RhV (Cmmm) (uniaxial strain ∥ [001]: +1.6%) was studied in r2SCAN, where its theoretical energy gap equals 0.00 eV. Nb2WAu2 (I4/mmm) was studied in PBEsol (remark: without LO-TO splitting), where its maximum zone-center phonon frequency (no LO-TO splitting) equals 220 cm-1. TiSi4TaC6 (P3m1) was studied in r2SCAN+SOC, where its V/N equals 11.4 Å³ per atom. In2LiIr (Fm-3m) (at the lattice parameters of IrRhIn2) was studied in PBEsol, where its EPC constant λ equals 0.367 and its electronic mean free path at room temperature equals 12.49 nm.